Calculated properties

## the 180° domain wall on (010) in polar orthorhombic (Pca21) ZrO2, with the tetragonal pattern reversed and the polar layers in register, which is locally Pbca, at +1% biaxial strain across the polar axis
r2SCAN+rVV10 results
⟨d(Zr)⟩ in the domain interior: 2.170 angstrom
mean bond length dav of Zr in the domain-wall layer: 2.168 angstrom
mean bond length of Zr at the moving wall's transition state: 2.212 angstrom